With vdW-DF-cx, we obtain for ScI3 (space group R-3) a calculated density of 4.80 g/cm^3 and an energy relative to competing phases of -230 meV/atom. In the lab, it shows a density of 4.7 g/cm³.
Calculations on Mg₃NCl₃ (space group Pm3̄m, No. 221) with r²SCAN+rVV10 yield a calculated density of 2.78 g/cm^3 and a cohesive energy per atom of 3.53 eV per atom.